Computed values

HSE06 hybrid DFT run on cubic BaSrAlTaO6 [F-43m, cubic] (remark: doubtful: it includes the strain energy of another functional's geometry) finished: mixing enthalpy with respect to Fm-3m Sr2AlTaO6 and Fm-3m Ba2AlTaO6 = 7.266 meV/atom